Simulation summary

At the r2SCAN level, an O atom (bonded to 3 Ga; 3.36 Å from the defect) at interstitial H (charge -1; as a hydroxyl; nearest metals Ga at 2.4 Å, Ga at 2.5 Å, Ga at 2.8 Å, Ga at 3.0 Å and Ga at 3.2 Å) in amorphous Ga-Zn-O with Ga:Zn = 5:1 (remark: such values missed their lab check; a learned potential made the glass; metals trap two of the electrons; includes a lasting rearrangement of the glass) shows a ¹⁷O quadrupole coupling C_Q (eQV_zz/h) of 5.62 MHz and a ηQ of 0.30.